Simulation summary

## MoNbS₈W₂ (space group P6̄m2)
r2SCAN+D3(BJ) results
remark: doubtful
density of states within about 0.4 eV of the Fermi level: 0.182 states/eV per atom